DFT results

half-Heusler PdSbSc, Ge-on-Sb substitution (Ge_Sb)
functional: HSE06
transition level above valence band (0/-1): 0.02 eV
transition level below conduction band (0/-1): 0.45 eV

Ba2SrAs4 (Fdd2), N on As's site, site 16b at 0.09 0.33 1.0
functional: r2SCAN+rVV10 with HSE06 band edges
transition level above valence band (+1/0): 0.29 eV
transition level below conduction band (+1/0): 0.89 eV

Li₈Nb₇O₂₄Ta (R3, No. 146), Li vacancy (V_Li), site at 0 0 0, multiplicity 3, Wyckoff letter a
functional: HSE06
transition level above valence band (+3/+2): 0.80 eV
transition level below conduction band (+3/+2): 4.32 eV

In₂S₃ (R3̄c, No. 167), S vacancy (V_S)
functional: HSE06
transition level above valence band (+2/+1): 1.37 eV
transition level below conduction band (+2/+1): 0.02 eV
transition level above valence band (+1/0): 1.39 eV
transition level below conduction band (+1/0): 0.00 eV